Calculated properties

compound  symmetry  case  method  result  observed
BaCo$_{2}$Al$_{9}$ (10$\bar{1}$0) surface  P6/mmm, #191  non-spin-polarized  DFT (r2SCAN)  work function 3.43 eV  -
LuPO$_{4}$  Cmcm, #63  -  hybrid DFT (HSE06)  computed least direct gap 8.30 eV  LuPO4 (I41/amd): band gap = 8.27 eV (approximate value)